- regular interfacial Si-N bond at polar 4H-SiC faces covered by nitrided SiO$_2$, 0.3 Å into the amorphous SiO2 from interface 1, the Si face, (0001), of 4H-SiC against nitrided SiO2, total charge 0, reaction: among the atoms of Si-N + HCl, a step that breaks Si-C and Cl-H and forms Si-Cl, Si-C and N-H: HSE06 + transition-state theory with a kT/h prefactor (remark: one path at one site in one model; a more direct path may be much lower; more than one step, with one saddle converged; the reactants have a lower arrangement; not checked against measurements) log10(k$_{forward}$ [s⁻¹]), ZPE included, at 125 °C 9.1, log10(k$_{forward}$ [s⁻¹]), ZPE included, at 400 °C 10.9
- an O vacancy near the interface of SiO2 on Si0.75Ge0.25(001) strained to Si, 5.7 Å into the amorphous SiO2 from interface 1, total charge 0, reaction: Si-Si + HCl → Si-Cl + H-Si: r2SCAN+rVV10 + transition-state theory with a kT/h prefactor (remark: one path at one site in one model; an end point may not be fully relaxed; may include a change elsewhere in the stack; more than one step, with one saddle converged; the reactants have a lower arrangement; not checked against measurements) log10(k$_{forward}$ [s⁻¹]), ZPE included, at 125 °C -3.0, log10(k$_{forward}$ [s⁻¹]), ZPE included, at 400 °C 3.7